HSE predicts that wz-GaN:Mg,W with 12.5% Mg and 4.17% W as percentages of all cation sites (stress-free, one quasi-random Ga40Mg6W2N48 cell) (remark: this method missed its lab check) has a calculated bandgap energy (counting any defect levels) of 2.58 eV.
HSE06 on r2SCAN+rVV10 geometries predicts that an antiparallel bilayer of MgBr2 on ZrSe2 in AbC BaC stacking (sites lettered from the bottom, anions in capitals, strained to a common lattice) (remark: not checked against measurements) has a calculated bandgap energy of 1.23 eV.